First-principles data

Q: What does r2SCAN give for La₃Al₅O₁₂ garnet?
A: The rms atomic displacement of lanthanum per Cartesian direction at 0 K is 0.031 Å, the rms atomic displacement of aluminum per Cartesian direction at 0 K is 0.043 Å and the rms atomic displacement of oxygen per Cartesian direction at 0 K is 0.052 Å.

Task: estimate the r2SCAN result for La₇Pd₃ (P6₃mc).
Answer: rms atomic displacement of lanthanum per Cartesian direction at 0 K 0.044 Å and rms atomic displacement of palladium per Cartesian direction at 0 K 0.048 Å